monoclinic AsHO5Te [P2_1/c, #14] was studied in r²SCAN+rVV10 shifted to the HSE06 gap, where its direct absorption onset at α = 1 μm⁻¹ equals 5.01 eV, its calculated absorption onset relative to the band gap equals 0.08 eV, its direct absorption onset at α = 10 μm⁻¹ equals 5.28 eV, its direct optical absorption coefficient α at λ = 589 nm equals 0.00 per μm and its photovoltaic efficiency limit of a 0.5 μm film from direct optical transitions equals 0.0 %.
Within DFT-r2SCAN, orthorhombic Ag2Au3Sn [Cmmm, #65] is found to have an unscreened plasma frequency of 7.02 eV, a Fermi velocity v_F (rms) of 11.0 ×10⁵ m/s, a ρ_0λ product of 11.4 ×10⁻¹⁶ Ω m², a min. plasma freq. of 6.31 eV, a max. plasma freq. of 7.42 eV and a resistivity–mean free path product along the best axis of 10.6 ×10⁻¹⁶ Ω m².
Within DFT-r2SCAN, orthorhombic Au3La2Rh [Pmm2, #25] is found to have an unscreened Drude ħω_p of 3.23 eV, a lowest principal unscreened plasma frequency of 2.61 eV, a position of the lowest plasmon resonance of 10.82 eV, a solar energy absorption of an opaque layer of 45 %, a T_lum (film thickness 10 nm) of 29 % and a hyperbolic window width of 0.00 eV.
monoclinic AmBa2O6W [C2/m, #12] was studied in r²SCAN+U, where its effective mass of electrons equals 2.00 m_0.
rhombohedral GdO4Pa [R-3m, #166] was studied in DFT-r2SCAN, where its mean Gd Bader volume equals 14.0 Å³, its mean Pa Bader volume equals 14.8 Å³ and its mean O Bader volume equals 12.7 Å³.
orthorhombic AuLa2Mg4Ni [Amm2, #38] was studied in DFT-r2SCAN, where its unscreened plasma frequency equals 3.08 eV, its Fermi velocity v_F (rms) equals 4.13 ×10⁵ m/s, its ρ_0λ product equals 22.9 ×10⁻¹⁶ Ω m², its min. plasma freq. equals 2.54 eV, its max. plasma freq. equals 3.77 eV and its resistivity–mean free path product along the best axis equals 16.1 ×10⁻¹⁶ Ω m².
hexagonal AsHf4InN2 [P-6m2, #187] was studied in DFT-r2SCAN, where its occupation n_5d per Hf atom equals 2.8, its DOS-weighted average of E − E_F over occupied Hf 5d states equals -3.40 eV, its occupation n_5s per In atom equals 1.1, its DOS-weighted average of E − E_F over occupied In 5s states equals -6.05 eV, its occupation n_5p per In atom equals 2.2 and its DOS-weighted average of E − E_F over occupied In 5p states equals -3.13 eV.
Within DFT-r2SCAN, trigonal CDyF2Sm [P3m1, #156] is found to have a m*_DOS (electrons) of 1.4 m_0, an electron effective density of states (Nc) at 300 K of 4.1e+19 cm⁻³, an energy separation to the next conduction band of 3.01 eV, an effective mass of a hole (m*_h) of 2.5 m_0, an effective hole mass for density of states calculations of 9.0 m_0 and a N_V (300 K) of 6.7e+20 cm⁻³.
RbDyW2O8 [P-3m1] was studied in DFT-r2SCAN, where its splitting of the top two valence bands equals 0.00 eV.
Within r²SCAN + spin-orbit coupling, monoclinic AuBr2Cl2Tl [C2/c, #15] is found to have a spin splitting of the valence band of 0.00 meV, a valence-band spin-splitting constant of 0.00 eV Å, a spin splitting Δ_CB of 0.00 meV and a CB spin-splitting coefficient α of 0.00 eV Å.
Within DFT-r2SCAN, V2RhPd [P4/mmm] is found to have a real part of the dielectric constant at a wavelength of 633 nm of -4.9 and an imaginary part of the dielectric function at 633 nm of 35.
rhombohedral CaIn4Se8Sn [R3m, #160] was studied in r²SCAN+rVV10, where its nearest-neighbour In–Se distance equals 2.64 Å, its nearest-neighbour Ca–Se distance equals 2.75 Å and its nearest-neighbour Sn–Se distance equals 2.83 Å.
tetragonal HgLa2O2S2 [P4_2/nmc, #137] was studied in r²SCAN + spin-orbit coupling, where its spin splitting of the valence band equals 0.00 meV, its valence-band spin-splitting constant equals 0.00 eV Å, its spin splitting Δ_CB equals 0.00 meV and its CB spin-splitting coefficient α equals 0.00 eV Å.
orthorhombic H5OsSc [Cmcm, #63] was studied in DFT-r2SCAN, where its nearest-neighbour Os–H distance equals 1.68 Å and its nearest-neighbour Sc–H distance equals 2.14 Å.
orthorhombic Sn3Ti2 [Cmce, #64] was studied in DFT-r2SCAN, where its ε_2^inter(0.5 eV) equals 54, its ε_2^inter(0.75 eV) equals 49, its ε_2^inter(1 eV) equals 43, its ε_2^inter(1.25 eV) equals 37, its ε_2^inter(1.5 eV) equals 32 and its ε_2^inter(2 eV) equals 23.
BaCaSn2 [Cmcm] was studied in DFT-r2SCAN, where its electronic density of states N(E_F) with SO coupling equals 0.31 per eV per atom.
Within DFT-HSE06, cubic Mg3O6W [Pa-3, #205] is found to have a calculated minimum direct energy gap of 5.19 eV, a calculated SOC-corrected band gap of 5.06 eV and a calculated lowest direct bandgap including spin-orbit interaction of 5.09 eV.
Within r²SCAN+rVV10, tetragonal Cd2CuGaTe4 [I-42m, #121] is found to have an effective mass of electrons of 0.10 m_0.
SrMg4AgIn2 [R-3m] was studied in DFT-r2SCAN, where its hyperbolic window width equals 0.00 eV and its average interband contribution to Im(ε) in the 800–2500 nm range equals 44.
Within r²SCAN+U, tetragonal CoCuMg6O8 [P4/mmm, #123] is found to have a ΔE_f of -2.52 eV atom⁻¹.
Within r²SCAN+U, rhombohedral F9In3V2 [R-3c, #167] is found to have a ∂E_g/∂p of -7.4 meV/GPa, a calculated bandgap volume deformation potential α_V of 0.09 eV, a calculated derivative of the smallest direct gap with respect to ln V of 0.06 eV, a fractional change in magnetic moment per fractional change in volume of -0.01 and a B of 12.8 GPa.
tetragonal CuRuSn4 [I4/mcm, #140] was studied in DFT-r2SCAN, where its ρλ along the worst axis equals 21.6 ×10⁻¹⁶ Ω m².
Within r²SCAN+rVV10, the 99Ru Mössbauer effect in tetragonal Cu2O5Ru [P4mm, #99] is found to have a Ru IS vs. Ru metal of 0.36 mm/s, a nuclear quadrupole coupling constant of ruthenium of 2.95 mm/s, a principal component of the electric field gradient at the ruthenium site of 38.0 ×10²¹ V/m² and an EFG asymmetry parameter η at the Ru site of 0.00.
Within DFT-r2SCAN, orthorhombic FNb2O7Ta [Cmmm, #65] is found to have a Nb quadrupolar coupling constant C_Q (absolute value) of 121 MHz, a highest nuclear quadrupole resonance frequency of niobium of 19.0 MHz, a principal component of the electric field gradient at the fluorine site of 13.7 ×10²¹ V/m² and an EFG asymmetry parameter η at the F site of 0.08.
triclinic C20H13Br2P [P-1, #2] was studied in r²SCAN + spin-orbit coupling, where its spin splitting of the valence band equals 0.00 meV, its valence-band spin-splitting constant equals 0.00 eV Å, its spin splitting Δ_CB equals 0.00 meV and its CB spin-splitting coefficient α equals 0.00 eV Å.
Within r²SCAN+rVV10, monoclinic BiRbS3Zn [P2_1/m, #11] is found to have a Bader partial charge averaged over Rb sites of 0.83 e, a Bader partial charge averaged over Bi sites of 1.37 e, a Bader partial charge averaged over Zn sites of 0.90 e and a Bader partial charge averaged over S sites of -1.04 e.
Within r²SCAN+U, trigonal BaF9Mn2Rb3 [P-3m1, #164] is found to have a ΔE_f of -3.20 eV atom⁻¹.
Within DFT-HSE06, BiMnCrO6 [P42nm] is found to have a calculated band gap of 1.28 eV.
monoclinic AmCr4La3O12 [Pm, #6] was studied in r²SCAN+U, where its m_e*[100] equals 7.8 m_0 and its electron effective mass along c equals 13 m_0.
In experiments on CdI2 (phase not stated), the band gap is 3.48 eV. Within DFT-HSE06, 6H-cadmium(II) iodide [P3m1, #156] is found to have a calculated band gap of 3.21 eV.
orthorhombic B4TaW2 [Immm, #71] was studied in DFT-r2SCAN, where its elastic stiffness constant C11 equals 623 GPa, its elastic stiffness constant C12 equals 209 GPa, its elastic stiffness constant C13 equals 213 GPa, its elastic stiffness constant C22 equals 550 GPa, its elastic stiffness constant C23 equals 254 GPa and its elastic stiffness constant C33 equals 581 GPa.
Within DFT-r2SCAN, tetragonal GaLa2Ni2 [P4/mbm, #127] is found to have a Fermi-level DOS projected onto La 5d orbitals (per eV per La atom) of 0.63, a Fermi-level DOS projected onto La 4f orbitals (per eV per La atom) of 0.10, a Fermi-level DOS projected onto Ni 3d orbitals (per eV per Ni atom) of 0.40, a Fermi-level DOS projected onto Ga 4s orbitals (per eV per Ga atom) of 0.039 and a Fermi-level DOS projected onto Ga 4p orbitals (per eV per Ga atom) of 0.67.